| Formula | Symmetry | System | Method | Remark | Result |
|---|---|---|---|---|---|
| Cu3Sn | P63/mmc | Zr substituting for Sn, 1 in 6 | DFT-HSE06 | - | density of states within about 0.4 eV of the Fermi level 0.264 states/eV per atom |
| InPd<sub>4</sub>Ca<sub>2</sub>Sb<sub>3</sub> | P-4m2 | neutral antimony-site vacancy (V<sub>Sb</sub>) (4-fold site), 30-atom simulation cell | DFT-HSE06 | - | density of states within about 0.4 eV of the Fermi level 0.418 states/eV per atom |
| Ba3NbSn2O9 | P-3m1 | - | WC | - | density of states within about 0.4 eV of the Fermi level 0.160 states/eV per atom |
| Ni<sub>3</sub>AgY<sub>2</sub>Ge<sub>4</sub> | C222 | zinc-for-germanium substitution (Zn<sub>Ge</sub>) (site 2 of 3), 1 out of 12 | SCAN+rVV10 | - | density of states within about 0.4 eV of the Fermi level 0.462 states/eV per atom |
| Pd20Te7 | R-3 | Sn substituting for Pd (site 1 of 4), 1 in 20 | DFT-HSE06 | - | density of states within about 0.4 eV of the Fermi level 0.350 states/eV per atom |
| Zn<sub>3</sub>Zr<sub>12</sub>Hf | P4/mmm | neutral carbon at an interstitial site (C<sub>i</sub>), 32-atom simulation cell | DFT-r2SCAN | - | density of states within about 0.4 eV of the Fermi level 0.928 states/eV per atom |
| ScBaB<sub>2</sub>O<sub>6</sub> | R-3 | germanium-for-boron substitution (Ge<sub>B</sub>), 1 out of 8 | v2-sregTM | - | density of states within about 0.4 eV of the Fermi level 0.406 states/eV per atom |
| Al<sub>8</sub>IrHf<sub>2</sub> | P4/mmm | neutral antisite aluminum on the hafnium sublattice (Al<sub>Hf</sub>), 33-atom simulation cell | N12 | - | density of states within about 0.4 eV of the Fermi level 0.368 states/eV per atom |
| Bi<sub>2</sub>Cu<sub>2</sub>CaO<sub>4</sub>Se<sub>2</sub> | I4/mmm | neutral selenium-site vacancy (V<sub>Se</sub>), 33-atom simulation cell | r2SCAN+D3(BJ) | - | density of states within about 0.4 eV of the Fermi level 0.470 states/eV per atom |
| Co<sub>4</sub>Ta<sub>2</sub>HfGe<sub>2</sub>Si<sub>2</sub> | Immm | - | DFT-PBEsol | - | density of states within about 0.4 eV of the Fermi level 0.551 states/eV per atom; energy of mixing from Ta3Co4Ge2Si2 and Hf3Co4Ge2Si2 in the Immm structure -23.06 meV/atom |
| InAg<sub>6</sub>Sr<sub>2</sub> | P-3m1 | - | DFT (LDA) | - | density of states within about 0.4 eV of the Fermi level 0.424 states/eV per atom |
| La2Pt4Ga3Si | P-4m2 | neutral La-on-Ga antisite (4-fold site), 30-atom cell | DFT-PBEsol | - | density of states within about 0.4 eV of the Fermi level 0.573 states/eV per atom |
| BiIn<sub>2</sub>Pd<sub>8</sub> | Cmmm | cadmium-for-indium substitution (Cd<sub>In</sub>), 1 out of 6 | r2SCAN+SOC | - | density of states within about 0.4 eV of the Fermi level 0.458 states/eV per atom |
| CuIr<sub>2</sub>Sc<sub>4</sub>Mg | R-3m | neutral antisite copper on the magnesium sublattice (Cu<sub>Mg</sub>), 32-atom simulation cell | HISS | - | density of states within about 0.4 eV of the Fermi level 0.488 states/eV per atom |
| AlGaCu<sub>4</sub>TiSc | P4/mmm | neutral antisite gallium on the aluminum sublattice (Ga<sub>Al</sub>), 32-atom simulation cell | DFT-PBEsol | - | density of states within about 0.4 eV of the Fermi level 0.315 states/eV per atom |
| Nb2V2C3 | R3m | N substituting for C (site 1 of 3), 1 in 12 | DFT-r2SCAN | - | density of states within about 0.4 eV of the Fermi level 0.530 states/eV per atom |
| NbRhP | Pnma | neutral Nb-on-Rh antisite, 24-atom cell | MVS | - | density of states within about 0.4 eV of the Fermi level 0.528 states/eV per atom |
| PtRhGe<sub>2</sub> | Pmn2<sub>1</sub> | - | HSE12s | - | density of states within about 0.4 eV of the Fermi level 0.150 states/eV per atom |
| Sr3Zr2RuO9 | P4/mmm | - | DFT-PBEsol | - | density of states within about 0.4 eV of the Fermi level 0.223 states/eV per atom; spin polarisation near the Fermi level -10.46 % |
| Sc6CoAg2 | Amm2 | neutral Sc vacancy (site 4 of 4), 27-atom cell | DFT-PBEsol | - | density of states within about 0.4 eV of the Fermi level 1.329 states/eV per atom |
| NbTi<sub>2</sub>Si<sub>2</sub> | P4/mbm | scandium-for-titanium substitution (Sc<sub>Ti</sub>), 1 out of 12 | DFT-PBEsol | - | density of states within about 0.4 eV of the Fermi level 0.542 states/eV per atom |
| YLaGeSe | R3m | phosphorus-for-germanium substitution (P<sub>Ge</sub>), 1 out of 7 | DFT-r2SCAN | - | density of states within about 0.4 eV of the Fermi level 0.177 states/eV per atom |
| V2MoSi | P42/mmc | Hf substituting for V, 1 in 16 | DFT-PBEsol | doubtful: the average over energy may be far from the value at the Fermi level itself, and can even change the other way | density of states within about 0.4 eV of the Fermi level 0.830 states/eV per atom |
| BiSc<sub>2</sub>O | P4/nmm | neutral oxygen interstitial (O<sub>i</sub>), 32-atom simulation cell | DFT-r2SCAN | - | density of states within about 0.4 eV of the Fermi level 0.384 states/eV per atom |